With DD-r2SCAN, we obtain for a nearest-neighbor O(As)–V(As) pair in zinc-blende GaAs (spin state with total moment 1 μB for defect charge -1 and 0 μB for defect charge -2, metastable form of the defect at charge -1) (remark: one charge is never the lowest (negative U); the same atoms are lower as another defect) a (-2/-1) charge transition level above the VBM of 1.07 eV and a (-2/-1) charge transition level below the CBM of 0.28 eV.